## clean W(110), reaction Ru(tmm)(CO)3 → C7H5O3Ru* + H* (by C-H scission; Ru(tmm)(CO)3 = tricarbonyl(trimethylenemethane)ruthenium) at a full inhibitor layer of pyridine (bound by pyridine → C5H4N* + ½ H2; 4.7 per nm²), 1.48 nm² cell
r2SCAN+rVV10 results
remark: the inhibitors move aside, over an unknown barrier
reacting C-H distance at the transition state: 1.32 Å
reacting H-W distance at the transition state: 2.65 Å
reacting C-W distance at the transition state: 2.31 Å

## clean Ru(0001), reaction Ru(dmpd)2 → C14H21Ru* + H* (by C-H scission; Ru(dmpd)2 = bis(2,4-dimethylpentadienyl)ruthenium) at a full inhibitor layer of bis(dimethylamino)dimethylsilane (bound by SiMe2(NMe2)2 → SiC6H17N2* + ½ H2; 1.9 per nm²), less one molecule per cell,, 1.57 nm² cell
r2SCAN+rVV10 results
remark: a spectator ligand has slipped on or left its metal; an unconfirmed saddle; the inhibitors move aside, over an unknown barrier
reacting C-H distance at the transition state: 1.45 Å
reacting H-Ru distance at the transition state: 1.82 Å
reacting C-Ru distance at the transition state: 2.13 Å

## clean Cu(111), reaction Ru(EtCp)2 → C14H17Ru* + H* (by C-H scission; Ru(EtCp)2 = bis(ethylcyclopentadienyl)ruthenium) at a full inhibitor layer of 2,2,6,6-tetramethyl-3,5-heptanedione (enol) (bound by Hthd → C11H19O2* + ½ H2; 1.3 per nm²), less one molecule per cell,, 1.48 nm² cell
r2SCAN+rVV10 results
remark: an unconfirmed saddle; the inhibitors move aside, over an unknown barrier
reacting C-H distance at the transition state: 1.68 Å
reacting H-Cu distance at the transition state: 1.66 Å
reacting C-Cu distance at the transition state: 2.06 Å